Simulation summary

We ran transition-state theory on r²SCAN+rVV10 with PBEsol's prefactor on a lone Cu adatom on an Mn-doped Cu(100) surface (1/4 of top-layer sites substituted) (remark: not checked against measurements; the added element's arrangement is assumed; the prefactor is assumed, and may be tenfold off) and found that its rate per path of exchange with a surface atom (25 °C) is 0.00028 s⁻¹, its rate per path of exchange with a surface atom (100 °C) is 0.49 s⁻¹, its rate per path of exchange with a surface atom (250 °C) is 2500 s⁻¹ and its rate per path of exchange with a surface atom (400 °C) is 280000 s⁻¹.